First-principles data

* (CH3)3CNH2(ad) → CH3C(CH2)(CH3)NH2(ad) + H(ad) on EtCp/Mo(110) (EtCp precoverage 2.3 × 10¹⁴ cm⁻²), in-plane cell area 1.75 nm²: harmonic transition-state theory on r2SCAN+rVV10//rev-vdW-DF2 (remark: the same calculation in rev-vdW-DF2 missed its lab check on clean surfaces' barriers; any barrier to entering the layer is left out; may be too fast, as any rise to the separated fragments isn't counted) log10 of the reaction probability per collision from the gas (300 °C, if the layer doesn't block it) -4.0
* the reaction CH3OH* → CH2OH* + H* on Ru(10-15) precovered with 8.9 CO per nm², 1.35 nm² cell: harmonic transition-state theory on rev-vdW-DF2 (remark: this method missed its lab check on clean surfaces' barriers; the barrier may be too high, as the path starts above the reactants' lowest state; the layer rearranges into a higher form than its reference, and a lower one may exist; the search may have missed a lower arrangement of the layer; any barrier to entering the layer is left out) log10 of the reaction probability per collision from the gas (300 °C, if the layer doesn't block it) -2.5
* reaction Rh(C2H4)2(Cp)* → Rh(cyclo[CCHCHCHCH])(C2H4)2* + H* on Rh(111) precovered with 7.6 CO per nm², in-plane cell area 1.57 nm²: harmonic transition-state theory on optB88-vdW//rev-vdW-DF2 (remark: the same calculation in rev-vdW-DF2 missed its lab check on clean surfaces' barriers; any barrier to entering the layer is left out; may be too fast, as any rise to the separated fragments isn't counted) log10 of the reaction probability per collision from the gas (300 °C, if the layer doesn't block it) 0.0
* reaction Ir(EtCp)(cod)* → Ir(cod)* + (EtCp)* on Ir(111) precovered with 5.6 CO per nm², 1.61 nm² cell, cod: 1,5-cyclooctadiene: harmonic transition-state theory on rev-vdW-DF2 (remark: this method missed its lab check on clean surfaces' barriers; the barrier may be too high, as the path starts above the reactants' lowest state; any barrier to entering the layer is left out; DFT didn't follow the whole path; may be too fast, as any rise to the separated fragments isn't counted) log10 of the reaction probability per collision from the gas (300 °C, if the layer doesn't block it) -4.6
* cleavage of Al(CH3)2Cl* into Al(CH3)2* and Cl* on the (110) face of Al/Ni-terminated NiAl predosed with 1.2 iPr-amd per square nanometre, 1.64 nm² cell, iPr-amd: N,N'-diisopropylacetamidinate: harmonic transition-state theory on RPBE//rev-vdW-DF2 (remark: may be too fast, as any rise to the separated fragments isn't counted) log10 of the reaction probability per collision from the gas (300 °C, if the layer doesn't block it) -18.6
* reaction Cu(hfac)(cod)* → Cu(hfac)* + cod* on Al-terminated θ-CuAl2(001) precovered with 1.6 hfac per nm², 1.83 nm² cell, cod: 1,5-cyclooctadiene, hfac: hexafluoroacetylacetonate: harmonic transition-state theory on r2SCAN+rVV10//rev-vdW-DF2 (remark: the same calculation in rev-vdW-DF2 missed its lab check on clean surfaces' barriers; the barrier may be far too high, as the path may not begin at the reactant's lowest pose; the surface itself rearranges; the layer rearranges into a higher form than its reference, and a lower one may exist; may be too fast, as any rise to the separated fragments isn't counted; further bonds break past the saddle) log10 of the reaction probability per collision from the gas (300 °C, if the layer doesn't block it) 0.0
* Br loss from WBr5* to give WBr4* and Br* on the Si-terminated (112) facet of tetragonal-phase WSi2 already carrying 5.6 I adatoms per nm², in-plane cell area 1.24 nm²: harmonic transition-state theory on r2SCAN+rVV10//rev-vdW-DF2 (remark: the same calculation in rev-vdW-DF2 missed its lab check on clean surfaces' barriers; the layer has a lower arrangement that the search missed; the surface itself rearranges; the layer rearranges into a higher form than its reference, and a lower one may exist; may include a further rebuilding of the surface; any barrier to entering the layer is left out; may be too fast, as any rise to the separated fragments isn't counted) log10 of the reaction probability per collision from the gas (300 °C, if the layer doesn't block it) -2.4
* reaction SiH2I2* → SiH2I* + I* on Si-terminated C54-TiSi2(111) precovered with 3.9 (Cp) per nm², in-plane cell area 1.82 nm²: harmonic transition-state theory on rev-vdW-DF2 (remark: this method missed its lab check on clean surfaces' barriers; the layer has a lower arrangement that the search missed; the barrier may be far too high, as the top wasn't joined to the reactant; any barrier to entering the layer is left out; no saddle, as the path falls straight to the products) log10 of the reaction probability per collision from the gas (300 °C, if the layer doesn't block it) -7.9